Task: estimate the HSE06 on r2SCAN geometries result for a Ga atom (bonded to 5 O at 1.83 to 2.23 Å) in amorphous indium gallium oxide with an atomic In:Ga ratio of 2:1 (quenched, defect-free, sample ID 8) (remark: such values missed their lab check; a learned potential made the glass).
Answer: quadrupole coupling C_Q of ⁷¹Ga 22.2 MHz

Task: estimate the r2SCAN on r2SCAN+rVV10 geometries result for a C atom (in C6H18N3Ta; bonded to 3 H and N; one of 6 alike) of the adsorbed product of the step O-H* + O-Ta(NMe2)4* → (O)2Ta(NMe2)3* + HNMe2 (earlier: Ta(NMe2)5 binds at O-H and loses NMe2 as HNMe2) on amorphous SiO2 bearing 4.1 OH groups per square nanometer (adsorbed at an areal density of 0.69/nm²) (remark: one small patch, and a learned potential made the glass; the surface is metastable, as it has a lower form; the product may have lower forms).
Answer: Bader charge of C (ground state) 0.42 e, Bader charge of C (with the core hole, counting its charge) -0.74 e, adsorbate's gain of Bader electrons with the core hole (which overstates the charge transfer) 0.09 and range of the initial-state C 1s shifts over the like atoms (highest less lowest) 0.40 eV

Task: estimate the harmonic transition-state theory on rev-vdW-DF2 result for the reaction Ni(iPr-amd)2* → Ni(CH3CH(CH2)NC(CH3)NCH(CH3)CH3)(iPr-amd)* + H* on Ni/Si-terminated NiSi(010) (axes b < a < c) (iPr-amd: N,N'-diisopropylacetamidinate) (remark: this method missed its lab check on barriers; the surface itself rearranges).
Answer: log10 of the forward rate constant in s⁻¹ (200 °C) 1.6, log10 of the forward rate constant in s⁻¹ (300 °C) 3.5, log10 of the forward rate constant in s⁻¹ (400 °C) 4.8, log10 of the backward rate constant in s⁻¹ (300 °C, per site at unit coverages) -9.8 and log10 of the reaction probability per collision from the gas (300 °C) 0.0

Task: estimate the PBEsol on HSE06 geometries result for the (Al_Ge + S_Ge) complex in diamond-cubic Ge (Fd-3m, #227) (at the measured lattice, charge 0, spin 1/2, about C3v symmetry, nucleus: Al with 1 S at 2.41 Å and 3 Ge at 2.46 Å, part of the defect, 3.95 Å from the atom with the most spin) (remark: the cell is far too small for this state; sensitive to the k-mesh; the isotropic part lacks core polarization).
Answer: isotropic ²⁷Al hyperfine coupling a 7.87 MHz and axial ²⁷Al hyperfine coupling b (A∥ = a + 2b) 0.96 MHz

Task: estimate the transition-state theory on r2SCAN+rVV10 result for the reaction Si-N + CH3OH → Si-OCH3 + H-N of one molecule with one Si-N bond in Si2N2O in non-crystalline form (attack at Si bearing 1 O and 3 N, on one 1.74 Å bond picked for its low-lying product, the leaving N shared by 3 Si at 115° and 121° to the bond) (remark: not checked against measurements; a learned potential made the glass; other bonds change too; the attacked bond doesn't fully break; no tunnelling or back reaction).
Answer: log10 of the rate per bond in s⁻¹ (in equilibrium with the gas at 1 bar, 400 °C) -8.7 and log10 of the rate per bond in s⁻¹ (in equilibrium with the gas at 1 bar, 900 °C) -3.5

Q: What does r2SCAN on HSE06 geometries give for the (Nb_Zr + V_O) complex in monoclinic ZrO2 (charge +2, spin 1/2, on the O site with 3 Zr at a mean 2.09 Å, about C1 symmetry, nucleus: Nb with 6 O at 1.93 to 2.24 Å, part of the defect and with the most spin) (remark: not checked against measurements)?
A: The quadrupole coupling eQVzz/h of ⁹³Nb is 74.0 MHz.

Q: What does r²SCAN give for Si substituting for Sc at the coincidence interface of Al3Sc(111) with Si-terminated 3C-SiC(111) (1.16 nm² of interface per solute atom, surface cell ratio 4:13, relative rotation 13.9°, residual SiC strain 4.1% / 4.1%) (remark: not checked against measurements; an idealized interface, with no sites tried inside the SiC)?
A: The segregation energy from a substitutional site in bulk Al3Sc (negative if bound) (most stable site) is -1.82 eV.

Q: What does GGA-PBEsol give for the band of the symmetric Ru-C stretch of CH bonded to two C and Ru (mixed with the bend of OH bonded to Hf and Ru; one mode per cell) at the reacting site after the step O-H* + Ru(EtCp)(dmpd) → O-Ru(EtCp)* + Hdmpd (dmpd = 2,4-dimethylpentadienyl) on hydroxylated (-111) surface of monoclinic HfO2 with 2.3 terminal OH/nm² and 2.3 bridging OH/nm² (A_cell = 1.3 nm²) (remark: the product may have lower forms)?
A: The mean length of the stretching bonds is 2.116 Å.

Q: What does rev-vdW-DF2 give for the band of the scissor of NH2 bonded to Si (3 modes per cell) at the reacting site before the step N-H* + Mo(NtBu)2(NMe2)2 → N-Mo(NtBu)2(NMe2)* + HNMe2 on (0001)-oriented β-Si3N4 with 6.0 NH2 and 6.0 NH surface species per nm² (A_cell = 1.5 nm²) (remark: not checked against measurements)?
A: The infrared intensity (per cell, field normal to the surface) is 87 km/mol.

Q: What does HSE06//r2SCAN+rVV10 give for the reaction O(surface) + F2(g) → 2 F(surface) + 1/2 O2(g) on previously adsorbate-free (110) face of rutile-structure GeO2 in which 2 fluorine atoms take the place of each of 1.9 oxygen atoms per nm² (A = 1.07 nm² per surface cell) (remark: not checked against measurements; sensitive to the slab's thickness)?
A: The mean reaction energy (from zero up to this coverage) is -4.59 eV.

Task: estimate the r²SCAN result for an O atom (bonded to 1 Ga and 3 Zn at 1.82 to 2.06 Å) in amorphous Ga-Zn oxide (Ga:Zn = 1:1) (defect-free, quenched sample 8) (remark: such values missed their lab check; a learned potential made the glass).
Answer: quadrupole coupling C_Q of ¹⁷O -3.24 MHz and field-gradient asymmetry η 0.26

Q: What does PBEsol (partly with r2SCAN force constants) + T-matrix and Boltzmann transport give for the Bi_Mg defect in rocksalt MgO (q = +3, defect density 1×10²⁰ cm⁻³, without phonon-carrier scattering) (remark: the same calculation in r2SCAN missed its lab check on dopants that give free carriers; the defect's scattering is probably a little low)?
A: The mean phonon-defect scattering rate from the force-constant change alone (2 THz) is 0.31 ns⁻¹, the mean phonon-defect scattering rate from the force-constant change alone (3 THz) is 1.5 ns⁻¹, the mean phonon-defect scattering rate from the force-constant change alone (4 THz) is 3.9 ns⁻¹, the mean phonon-defect scattering rate from the force-constant change alone (6 THz) is 24 ns⁻¹, the mean phonon-defect scattering rate from the force-constant change alone (8 THz) is 150 ns⁻¹ and the mean phonon-defect scattering rate from the force-constant change alone (12 THz) is 250 ns⁻¹.

Task: estimate the r²SCAN result for a near-interfacial germanium vacancy in a SiO2/Si0.75Ge0.25 heterostructure ((110) orientation, Si0.75Ge0.25 strained to match Si) (d_int = 4.8 Å in Si0.75Ge0.25 (interface #1), 1NN shell: 1 Ge, 3 Si) (remark: one site in one model; a nearby site is lower; a lower state of another sort isn't counted; the carrier is trapped on other atoms nearby; the same calculation in HSE06 missed its lab check).
Answer: transition level above valence band of Si0.75Ge0.25 (0/-1) 0.25 eV

Task: estimate the DD-r2SCAN result for the Zn_Hf defect in zircon-type HfSiO4 (spin-polarized, total moment 2 μB at charge state +2 and 1 μB at charge state +1) (remark: the same atoms are lower as another defect; such values missed their lab check).
Answer: vertical emission energy if radiative (electron capture at charge +2) 6.17 eV and vertical photoionization energy (hole release from charge +2) 2.41 eV

Q: What does r²SCAN give for an O atom (bonded to 1 Ga and 2 Zn; 3.74 Å from the defect) at an O vacancy (charge +2; the missing O was bonded to 1 Ga and 3 Zn; nearest metals Zn at 2.3 Å, Zn at 2.4 Å, Zn at 2.7 Å, Ga at 3.0 Å and Ga at 3.5 Å) in amorphous gallium zinc oxide with an atomic Ga:Zn ratio of 1:2 (remark: such values missed their lab check; a learned potential made the glass)?
A: The quadrupole coupling C_Q of ¹⁷O is -5.43 MHz and the field-gradient asymmetry η is 0.65.

Q: What does LAK with a full core hole on r2SCAN geometries give for an O atom (neighbours Ga at 1.86 Å (which has 4 O), In at 2.14 Å (6 O), Zn at 2.15 Å (5 O), In at 2.17 Å (6 O)) in amorphous In-Ga-Zn oxide (In:Ga:Zn = 3:1:1) (defect-free, quenched sample 8, 1 eV broadening, energy scale calibrated to ZnO's measured peak) (remark: such values missed their lab check; a learned potential made the glass)?
A: The onset of the O K-edge absorption (where the cross-section reaches 0.25 Mb) is 532.61 eV, the centroid of the O K-edge absorption (over 528 to 548 eV) is 538.31 eV, the peak energy of the O K-edge absorption (1st of 3 peaks) is 534.6 eV, the peak energy of the O K-edge absorption (2nd of 3 peaks) is 536.0 eV and the peak energy of the O K-edge absorption (3rd of 3 peaks) is 538.1 eV.

Task: estimate the r²SCAN result for Mg on Ga's site next to S on As's site in zinc-blende GaAs (F-43m) (charge 0, C3v symmetry).
Answer: mean distance from S to 3 Ga neighbours (for the defect's S, 64-site cell, one k-point) 2.450 Å, bond length Mg-S (at the defect, 64-site cell, one k-point) 2.490 Å and net spin moment 0 μB

Task: estimate the r²SCAN result for an N vacancy near the interface of Si3N4 on GaN(1-100) (0.5 Å into the GaN from interface 2, at a site bonded to 3 Ga + 1 Si) (remark: one site in one model; one charge is only metastable; the same calculation in HSE06 missed its lab check).
Answer: transition level above valence band of GaN (-1/-2) 3.51 eV, transition level above valence band of GaN (-1/-3) 3.49 eV and transition level above valence band of GaN (-2/-3) 3.46 eV

Task: estimate the HSE06-D3(BJ)//r2SCAN+rVV10 with a CCSD(T) cluster correction result for the etch step (*Si)(*SiH)2Si• + HBr(g) → (*Si)(*SiH)2SiBr + H(g) (the dangling bond taking Br from HBr) on Si(110) surface with each topmost Si atom bonded to one H atom (1.25 nm² slab model) (remark: not checked against measurements).
Answer: adsorption energy before reaction (negative if bound) -0.13 eV, reaction energy (from the separated reactants to the separated products) 0.23 eV, reaction energy (from the separated reactants to the adsorbed products, before desorption) 0.23 eV and desorption energy of the gaseous product 0.00 eV

Q: What does r2SCAN+rVV10 give for the reaction Cl(g) → Cl(surface) on initially unpassivated cobalt (0001) surface with chlorine adsorbed to an areal density of 6.3 atoms/nm² (A = 0.63 nm² per surface cell) (remark: this method missed its lab check)?
A: The mean reaction energy (from zero up to this coverage) is -3.97 eV.

Task: estimate the GGA-PBEsol result for diffusion of the N vacancy along the Σ7 (21-30) twin boundary in WC-type TaN (remark: not checked against measurements).
Answer: segregation energy from the same defect in bulk TaN (negative if bound) -2.81 eV

Task: estimate the r2SCAN-D4//ωB97X-D3(BJ) result for the gas-phase ion-pair formation e⁻ + NbCl4(NEtMe) → NbCl3(NEtMe)⁺ + Cl⁻ + e⁻ (remark: not checked against measurements).
Answer: thermochemical threshold energy at 0 K 6.42 eV

Task: estimate the r2SCAN+rVV10 with HSE06 band edges result for the Cd_Al defect in zincblende AlSb (using elemental reference phases for the atomic chemical potentials) (remark: not checked against measurements).
Answer: formation energy with Fermi level in mid gap 0.57 eV and most stable charge with Fermi level in mid gap -1 e

Task: estimate the harmonic transition-state theory on RPBE//rev-vdW-DF2 result for the reaction Ir(MeCp)(cod)* → Ir(MeCp)* + cod* on Ir(111) precovered with 5.6 NH per nm² (1.61 nm² cell, cod: 1,5-cyclooctadiene) (remark: the layer has a lower arrangement that the search missed; the search may have missed a lower arrangement of the layer; the path may rise further; only an estimate, as no saddle converged; may be too fast, as any rise to the separated fragments isn't counted; the reactant is unbound in this method, so this means little).
Answer: log10 of the forward rate constant in s⁻¹ (200 °C) -12.6, log10 of the forward rate constant in s⁻¹ (300 °C) -8.0 and log10 of the forward rate constant in s⁻¹ (400 °C) -4.7

Task: estimate the HSE06 result for Be on Ga's site next to Cl on O's site in β-Ga2O3 (C2/m) (charge +1, spin 1/2, on the Ga site with 4 O at a mean 1.84 Å and the O site with 3 Ga at a mean 1.91 Å, about C1 symmetry, nucleus: O with 1 Be at 1.68 Å and 2 Ga at 1.94 to 2.10 Å, with the most spin).
Answer: isotropic ¹⁷O hyperfine coupling a -71.8 MHz, axial ¹⁷O hyperfine coupling b (A∥ = a + 2b) -101 MHz, quadrupole coupling eQVzz/h of ¹⁷O -7.98 MHz, field-gradient asymmetry η 0.29, net spin on the atom (in its Voronoi cell) 0.638 electrons and net s spin on the atom (in its PAW sphere) 0.013 electrons

Q: What does binary-encounter-Bethe (BEB) theory on G0W0 levels//ωB97X-D3(BJ) give for gaseous SnCl2(NEtMe) (name: dichloro(ethylmethylamido)tin) (remark: not checked against measurements)?
A: The electron-impact ionization rate coefficient (Maxwellian electrons, kT = 2 eV) is 7.6e-16 m³/s, the electron-impact ionization rate coefficient (Maxwellian electrons, kT = 3 eV) is 5.8e-15 m³/s, the electron-impact ionization rate coefficient (Maxwellian electrons, kT = 5 eV) is 3.5e-14 m³/s and the electron-impact ionization rate coefficient (Maxwellian electrons, kT = 10 eV) is 1.7e-13 m³/s.

Q: What does TASK on r2SCAN+rVV10 geometries give for γ-InSe (R3m) with P on 6.25% of the Se sites (1.1×10²¹ cm⁻³) (bulk layered crystal, periodic array of neutral dopants, site beside 3 In (in its layer's lower half, along z), at the undoped r2SCAN+rVV10 lattice, site symmetry 3m, no spin-orbit coupling) (remark: not checked against measurements; another form is close in energy, and other methods may prefer it)?
A: The dopant scattering potential for holes (rms matrix element times cell volume, between states 0.37 Å⁻¹ apart and 0.61 eV from the band edge) is 240 eV Å³.

Q: What does r2SCAN+rVV10 give for the TaN/o-Hf0.5Zr0.5O2/TaN stack in short circuit ((001)-oriented Pca2_1 film, Ta-terminated (111) electrodes) (thickness: 10 cation planes, alloy: ordered, electrodes: TaN (B1) strained to the film, model: abrupt single-domain, P reference: cubic fluorite) (remark: the same calculation in HSE06 missed its lab check; an electrode reconstructed)?
A: The electron barrier (interface that the polarization points away from) is 1.04 eV, the electron barrier (interface that the polarization points toward) is 1.83 eV, the hole barrier (interface that the polarization points away from) is 3.58 eV and the hole barrier (interface that the polarization points toward) is 2.79 eV.

Task: estimate the RPBE on r2SCAN geometries result for Ge substituting for Ta in amorphous TaC (avg. over sites) (remark: not checked against measurements; a learned potential made the glass).
Answer: substitution energy (against bulk Ge and bulk Ta) 3.35 eV

Q: What does transition-state theory on r2SCAN+rVV10 give for one Rh adatom at the A step of Re(0001), the step with a square microfacet (remark: this method missed its lab check on barriers)?
A: The rate per path of hopping along the step's foot (25 °C) is 1.8e-07 s⁻¹, the rate per path of hopping along the step's foot (100 °C) is 0.0014 s⁻¹, the rate per path of hopping along the step's foot (250 °C) is 40 s⁻¹ and the rate per path of hopping along the step's foot (400 °C) is 12000 s⁻¹.

Task: estimate the DD-RSH-CAM result for interstitial Si in InAl3As4 (P-43m) (an ordered alloy) (remark: a charge may not be stable; a lower state may be missing; this method missed its lab check).
Answer: transition level above valence band (0/-2) 1.98 eV and transition level below conduction band (0/-2) 0.27 eV

Task: estimate the r²SCAN result for an O atom (bonded to 1 In and 3 Zn; 3.79 Å from the defect) at an O vacancy (charge 0; the missing O was bonded to 4 Zn; nearest metals Zn at 1.6 Å, Zn at 1.8 Å, Zn at 1.9 Å, Zn at 2.1 Å and Zn at 3.5 Å) in amorphous indium zinc oxide with an atomic In:Zn ratio of 1:3 (remark: not checked against measurements; a learned potential made the glass; with the core hole its sign may differ).
Answer: initial-state O 1s binding-energy shift (relative to its element's mean in the defect-free film) 0.39 eV and initial-state O 1s binding-energy shift (relative to the same atom without the defect) 0.18 eV